Calculated properties

Ir2AlB (Cmcm) / GGA-PBEsol / computed band gap: 0.0 eV
Zr2Ti2Fe2As3 (No. 46) / GGA-PBEsol / computed band gap: 0.0 eV
PbFe2Cl6 (No. 162) / PBEsol+SOC / computed band gap: 0.0 eV
Kr (No. 225), under 6 GPa pressure / r²SCAN / computed band gap: 8.5 eV [expt.: Kr (solid) at ambient pressure: band gap 11.6 eV (ionization to conduction band bottom)]
Ti3Ru2Ir (I4/mmm), I4/mmm order with 56% unlike pairs / rSCAN / computed band gap: 0.0 eV
ordered Cs1.5Na1.5Bi (No. 156) / HSE / computed band gap: 0.2 eV
Ba2TlNbO6 (C2/m) / HSE / computed band gap: 3.6 eV
TiTaIrNi5 (Pmm2) / mBEEF / computed band gap: 0.0 eV